First-principles data

When the band of the C-H stretch of CH3 bonded to N (the higher in wavenumber of 2 such; 4 modes per cell) at the reacting site after the step O-SiMe3* + Sn(NMe2)4 → O-Sn(NMe2)3* + SiMe3(NMe2) (earlier: SiMe3(NMe2) binds at O-H and loses NMe2 as HNMe2) on (101) surface of α-cristobalite SiO2 with 4.9 Q³ silanols/nm² (1.6 nm² cell) is calculated with PBEsol (remark: not checked against measurements; the product may have lower forms), the integrated IR absorption intensity per cell, polarised along the surface normal is 12 km/mol.